{"compound": "trigonal CePrF6", "space_group": "P321", "method": "HSE06 hybrid DFT", "remark": "4f levels left out", "calculated electronic band gap [eV]": 4.80}
{"compound": "Ru2HfSi", "space_group": "Fm-3m", "system": "start: r²SCAN", "method": "GW (G0W0@r2SCAN)", "calculated electronic band gap [eV]": 0.54}
{"compound": "K2SrAl4Si4", "space_group": "I4/mmm", "method": "r2SCAN+rVV10", "calculated electronic band gap [eV]": 0.00}
{"compound": "tetragonal RaSnAs2", "space_group": "I4/mcm", "method": "HSE06 hybrid DFT", "calculated electronic band gap [eV]": 0.30}